crystal, symmetry, case, functional, remark, "distance from the Na atom to its nearest neighbour, N (charge -2) [Å]", displacement of the Na atom from the lattice site (charge -2) [Å]
YAl3N4, Cm, "Na on Al's site, an ordered alloy, on the 2a site with 4 N neighbours at a mean 1.95 Å", DD-RSH-CAM, this charge state isn't settled, 2.27, 0.09